[LAK on r2SCAN geometries] amorphous In-Ga-Zn oxide (In:Ga:Zn = 1:2:1), O atom (bonded to 2 Ga and 1 Zn; 3.35 Å from the defect) at an O vacancy (charge +2; the missing O was bonded to 1 In, 2 Ga and 1 Zn; nearest metals In at 2.2 Å, Ga at 2.3 Å, Ga at 2.3 Å, Zn at 2.4 Å and Ga at 3.2 Å) (remark: such values missed their lab check; a learned potential made the glass; includes a lasting rearrangement of the glass): ¹⁷O quadrupolar coupling constant C_Q = 4.47 MHz
[PBEsol ΔSCF on r2SCAN+rVV10 geometries] hydroxylated monoclinic HfO2(-111), with 2.3 terminal OH and 2.3 bridging OH per nm², F atom (bonded to Ta, and to Hf of the surface; F-Ta 2.19 Å, F-surface Hf 2.10 Å) of intact adsorbed TaF5, coverage 0.76 per nm² (remark: its lab check passed, but had no case like this; partly dissociated, with a bond stretched by over 18%; a bond of the surface opens): F 1s core-level binding energy (CLBE, from the surface's pre-adsorption vacuum level, aligned to one measured peak) = 690.03 eV
[RPBE//rev-vdW-DF2] RuF₅* + H* → RuF₄* + HF* step on the (110) surface of RuAl with mixed Al/Ru termination (remark: this method puts whole depositions too far uphill): ΔE_rxn (species adsorbed separately) = 0.09 eV
[DFT-r2SCAN] amorphous indium gallium oxide with an atomic In:Ga ratio of 2:1, In atom (bonded to 5 O and 1 H; to 6 O without the defect; 2.08 Å from the defect) at an O vacancy holding one H (charge +1; as H on metal; the missing O was bonded to 4 In; nearest metals In at 2.1 Å, In at 2.1 Å, In at 2.4 Å, In at 2.5 Å and Ga at 3.4 Å) (remark: not checked against measurements; a learned potential made the glass; without the cell's charged background, about 0.2 eV higher per unit of positive charge; with the core hole its sign may differ): initial-state indium 1s core-electron binding energy minus its mean value in the film without defects = 0.32 eV, In 1s binding energy shift without final-state effects, relative to the same atom in the absence of the defect = 0.39 eV
[PBEsol ΔSCF on r2SCAN+rVV10 geometries] bare (111)-oriented palladium surface, N atom (in H3N2; bonded to 2 H and N, and to Pd of the surface) of the adsorbed product of the step N2H4 → NHNH2* + H* (N2H4 dissociates at a bond to H), coverage 0.95 per nm² (remark: the product may have lower forms): EB(N 1s) (EF = 0, calibrated to one experimental line) = 400.28 eV
[DFT-r2SCAN] cubic boron nitride, vacancy–H defect pair (V_B–Hᵢ), charge -1, C1 but nearly C3v symmetry, local vibrational mode: the highest of 2, mainly a stretch of N-H: KE(defect H)/KE(mode) = 0.93, mode kinetic energy fraction on N at 1.04 Å from the defect's H = 0.06, angle of the mode eigenvector to a ⟨111⟩ axis at the defect's hydrogen atom = 1 degrees
[CCSD(T)//ωB97X-D3(BJ)] the gas-phase protolysis Al(CH3)2Cl + PH3 → Al(CH3)2(PH2) + HCl: ΔH of reaction at 298 K = 123.1 kJ/mol
[RPBE at r2SCAN's lattice] wurtzite aluminum nitride, Zr–H defect pair (Zr_Al–Hᵢ), charge 0, Cs symmetry, local vibrational mode: the 3rd highest of 3: harmonic vibrational frequency = 1253 cm-1
[HSE06 (relaxed in HSE06) + transition-state theory with r2SCAN prefactors] interstitial H in amorphous In-Ga-Zn oxide (In:Ga:Zn = 4:1:1) (remark: a learned potential made the glass; the activation energy is too high, to judge by measurements): sample-to-sample standard deviation of the diffusion activation energy, charge +1, 100–400 °C = 0.24 eV
[r2SCAN+rVV10] CF4 adsorbed on hydroxylated wurtzite ZnO(0001), with 5.6 bridging OH per nm², coverage 0.92 per nm², intact (remark: the slab has an unscreened polarization field): E_def,surf = 0.01 eV, E_def(adsorbate) = 0.00 eV, interaction energy of the deformed adsorbate and surface = -0.33 eV, E_ads,nl (nonlocal dispersion part of the adsorption energy) = -0.21 eV, adsorption ΔZPE = 0.01 eV, harmonic wavenumber of the highest-frequency adsorbate mode = 1231 cm-1
[DFT-PBEsol] rhodium (space group Fm3̄m, no. 225), Zr randomly substituted for Rh, 2.9 per 100 lattice sites: Fermi-level DOS per atom = 1.2 states/(eV atom)
[DFT-r2SCAN] hafnium silicate (space group I4₁/amd, no. 141), Si–Y defect pair (Si_Hf–Y_Hf), charge -1, Cs symmetry, local vibrational mode: the only one, mostly of atoms other than the defect's Si, in a phonon gap (remark: its lab check passed, but had no case like this): harmonic vibrational frequency = 736 cm-1, harmonic vibrational frequency (96-site supercell, single k-point) = 758 cm-1, ω_harm (defect ²⁸Si → ³⁰Si) = 735 cm-1, harmonic frequency ω with an O atom 1.73 Å away from the defect's Si labeled as ¹⁸O instead of ¹⁶O = 713 cm-1
[r2SCAN+rVV10] a bilayer of GaSe-type Ga2SeTe (Te-Ga-Ga-Se from the bottom) on ZrSe2 in AbC CbbC stacking, sites lettered from the bottom, anions in capitals, strained to a common lattice (remark: not checked against measurements; rough, as the gap is nearly or fully closed): energy relative to AbC AccA stacking = 80.14 meV per unit cell, vertical distance between the nearest atomic planes of adjacent layers = 3.941 Å, potential step (top vacuum minus bottom vacuum) = -149.0 mV
[harmonic transition-state theory on rev-vdW-DF2] reaction Ti(N(CH3)2)4* → Ti(N(CH3)2)3* + N(CH3)2* on Si-terminated C54-TiSi2(111) precovered with 7.7 CH3 per nm², 1.82 nm² cell (remark: this method missed its lab check on clean surfaces' barriers; the barrier may be too high, as the path starts above the reactants' lowest state; the surface itself rearranges; the layer rearranges into a higher form than its reference, and a lower one may exist; may be too fast, as any rise to the separated fragments isn't counted): base-10 logarithm of the reaction probability per incident gas molecule at 300 °C, if not blocked by the layer = -24.9
[r2SCAN-D4/SMD//B3LYP-D4] Si-N bond breaking by H2O (aqueous, Si3N4 cluster model SiF₃-NHSiF₃), 3 further explicit waters, in pure water, associative path (remark: this method missed its lab check; in ωB97M-V/SMD it lies below a neighboring minimum, so is no barrier from that side): relative Gibbs energy of TS2 (hydrogen transfer, 25 °C, separated reactants as zero) = -28.7 kJ/mol
[DFT-r2SCAN] amorphous indium zinc oxide with an atomic In:Zn ratio of 1:5, Zn atom (bonded to 4 O; 3.46 Å from the defect) at an O vacancy (charge 0; the missing O was bonded to 2 In and 2 Zn; nearest metals In at 1.5 Å, Zn at 2.0 Å, In at 2.5 Å, Zn at 2.5 Å and Zn at 3.3 Å) (remark: not checked against measurements; a learned potential made the glass; includes a lasting rearrangement of the glass; with the core hole its sign may differ): initial-state zinc 1s core-electron binding energy minus its mean value in the film without defects = -0.31 eV, Zn 1s binding energy shift without final-state effects, relative to the same atom in the absence of the defect = -0.06 eV